DFT results

Calculations on Ca2Ni7 in R-3m with r2SCAN, for the best-conducting or the mean polarisation yield a lowest plasmon energy (best-conducting or mean polarization) of 9.30 eV.

Calculations on monoclinic Ba<sub>2</sub>Sn<sub>3</sub>O<sub>8</sub> in #12 with HSE yield a calculated band gap E<sub>g</sub> of 3.9 eV.

Calculations on tetragonal VWNi<sub>6</sub> in #123 with r²SCAN yield a mass density of 10.86 g/cm3, a decomposition energy ΔE<sub>d</sub> (compound minus competing phases) of 11 meV atom⁻¹, an E<sub>coh</sub> per atom of 5.19 eV/atom and a DOS(E<sub>F</sub>) of 0.54 per eV per atom.

Calculations on the (31-1) surface of Ba2PrOsO6 in C2/m with r²SCAN yield a surface energy σ of 1.1 J m⁻².

With r2SCAN+U, with HSE06's ε∞, we obtain for monoclinic Gd<sub>2</sub>ZnTiO<sub>6</sub> in #14 a static dielectric constant κ of 30.

Calculations on orthorhombic YInS<sub>3</sub> in #62 with r²SCAN yield a mass density of 4.73 g/cm3, a decomposition energy ΔE<sub>d</sub> (compound minus competing phases) of 84 meV atom⁻¹ and an E<sub>coh</sub> per atom of 4.58 eV/atom.

In the lab, MgGeO3 (phase not stated) shows a refractive index of 1.741 (at 589 nm, least principal value). With r2SCANh, of the electrons alone, at long wavelengths, we obtain for lithium niobate-type MgGeO<sub>3</sub> an optical anisotropy Δn of 0.011 and a refraction index of 1.885.

With r²SCAN, we obtain for V3O2Te4 in C2/m (remark: the magnetic order is undecided) a maximum local magnetic moment of 2.30 μB, a spontaneous magnetization of 0.28 T, a magnitude of the spin polarisation of the Fermi-level density of states of 74 % and an energy of the lowest non-ferromagnetic order relative to the ferromagnetic state of 0.0 meV per magnetic atom.